DFT results

DFT-PBE run on orthorhombic tridymite (SiO2) in C2221 finished: calculated energy band gap = 5.53 eV; vs experimental value: SiO2 (α-quartz, P3121): band gap = 8.9 eV
DFT (LDA) run on bismuth manganite in Pm-3m, no. 221 (remark: doubtful: it includes the strain energy of another functional's geometry) finished: ΔHf = -1.53 eV atom⁻¹